First-principles data

formula; space group; theory; p-type doping limit above the valence-band top [eV]
cesium telluride (Cs2Te2); Pbam, No. 55; the study of doping limits (r²SCAN+rVV10, against HSE06's band edges); -0.67